Calculated properties

Task: estimate the r2SCAN+rVV10 result for Y3PdNiCuSi3 in P-6 (-1.2% biaxial strain in the (0001) plane).
Answer: density of states within about 0.2 eV of the Fermi level 0.297 states/eV per atom, energy relative to the unstrained cell 2.359 meV/atom and mean in-plane stress, positive in tension -1.908 GPa

Task: estimate the LDA (VWN) result for TiAu2In in P4/mmm.
Answer: density of states within about 0.2 eV of the Fermi level 0.858 states/eV per atom, mean Fermi velocity 4.118 10⁵ m/s, spin polarisation near the Fermi level -3.33 % and largest spin moment on one atom 0.177 μB

Task: estimate the r2SCAN result for VW2Si6 in Immm (at 12 GPa).
Answer: density of states within about 0.2 eV of the Fermi level 0.271 states/eV per atom

Task: estimate the HSE06 result for Y3CoTe in P2_1/m (+3% shear strain between [010] and [100]) (remark: doubtful: the cells may differ in a second way, such as a distortion that only some of them made, so their differences needn't come from the stated change).
Answer: density of states within about 0.2 eV of the Fermi level 0.378 states/eV per atom, energy relative to the unstrained cell -1.223 meV/atom and shear stress 0.524 GPa

Task: estimate the PBEsol result for Ag9Cu in C2/m (at 4 GPa).
Answer: density of states within about 0.2 eV of the Fermi level 0.245 states/eV per atom

Q: What does LDA give for Fe2NiPd in P4/mmm?
A: The density of states within about 0.2 eV of the Fermi level is 0.626 states/eV per atom, the spin polarisation near the Fermi level is -38.74 % and the largest spin moment on one atom is 2.674 μB.

Task: estimate the r2SCAN+D3(BJ)-ATM result for Ca6Ga2O in Fm-3m.
Answer: density of states within about 0.2 eV of the Fermi level 1.019 states/eV per atom

Q: What does GFN1-xTB (tight binding) give for Ge3Si3C4 in R3m (at 4 GPa) (remark: doubtful: it relaxed to a cell whose proportions differ from the given one's by over 8%)?
A: The density of states within about 0.2 eV of the Fermi level is 0.308 states/eV per atom.

Task: estimate the r2SCAN result for CaIrSiSn in Cmc2_1 (at 2 GPa).
Answer: density of states within about 0.2 eV of the Fermi level 0.278 states/eV per atom

Task: estimate the vdW-DF-cx result for Fe2CuCo2NiGa2 in P-4m2.
Answer: density of states within about 0.2 eV of the Fermi level 0.717 states/eV per atom, spin polarisation near the Fermi level -47.29 % and largest spin moment on one atom 2.568 μB

Q: What does HSE06 give for Ta2Pb in I4/mmm?
A: The density of states within about 0.2 eV of the Fermi level is 0.295 states/eV per atom, the mean Fermi velocity is 6.202 10⁵ m/s, the shear modulus (Hill average) is 85.49 GPa, the Young's modulus (Hill average) is 218.7 GPa, the elastic constant C11 is 257.3 GPa and the elastic constant C12 is 138.8 GPa.

Task: estimate the SG4 result for NiCo2CuSn4 in C2/m (on the lattice of NiAu2CuSn4).
Answer: density of states within about 0.2 eV of the Fermi level 0.777 states/eV per atom

Task: estimate the r2SCAN result for CaRhSe3 in Cmcm (+2% biaxial strain in the (001) plane).
Answer: density of states within about 0.2 eV of the Fermi level 0.591 states/eV per atom, energy relative to the unstrained cell 5.482 meV/atom and mean in-plane stress, positive in tension 2.003 GPa

Q: What does TPSS give for Au5Sn in R32 (-3% biaxial strain in the (11-20) plane)?
A: The density of states within about 0.2 eV of the Fermi level is 0.299 states/eV per atom.

Q: What does LDA give for Ta4Ru5 in I4/mmm?
A: The density of states within about 0.2 eV of the Fermi level is 0.815 states/eV per atom.

Task: estimate the PBEsol result for Hf5RhRu4 in P4/mmm.
Answer: density of states within about 0.2 eV of the Fermi level 0.378 states/eV per atom

Q: What does HSE06 give for Pd5Cu4 in I4/mmm (+2% biaxial strain in the (100) plane)?
A: The density of states within about 0.2 eV of the Fermi level is 0.328 states/eV per atom, the energy relative to the unstrained cell is 7.754 meV/atom and the mean in-plane stress, positive in tension is 4.441 GPa.

Q: What does MS1 give for MgLa3Ru in Pm-3m?
A: The density of states within about 0.2 eV of the Fermi level is 0.912 states/eV per atom.

Q: What does r2SCAN give for HfVCr2N2 in Amm2 (on the lattice of HfVMo2N2) (remark: doubtful)?
A: The density of states within about 0.2 eV of the Fermi level is 0.784 states/eV per atom, the spin polarisation near the Fermi level is 26.04 % and the largest spin moment on one atom is 2.766 μB.

Q: What does WC give for Ca2Pd6B in Fm-3m?
A: The density of states within about 0.2 eV of the Fermi level is 0.202 states/eV per atom.

Q: What does PBEsol give for La3In4Ge2 in C2/m (+1.5% biaxial strain in the (001) plane)?
A: The density of states within about 0.2 eV of the Fermi level is 0.428 states/eV per atom, the energy relative to the unstrained cell is 5.996 meV/atom and the mean in-plane stress, positive in tension is 2.281 GPa.

Task: estimate the LDA result for Fe2NiPb in P4/mmm.
Answer: density of states within about 0.2 eV of the Fermi level 0.817 states/eV per atom, mean Fermi velocity 2.388 10⁵ m/s, spin polarisation near the Fermi level -42.11 % and largest spin moment on one atom 2.181 μB

Task: estimate the revTPSS result for Pb4HgS3Se2 in I4mm.
Answer: density of states within about 0.2 eV of the Fermi level 0.058 states/eV per atom

Task: estimate the HSE06 result for Cd3SnO in Pm-3m.
Answer: density of states within about 0.2 eV of the Fermi level 0.295 states/eV per atom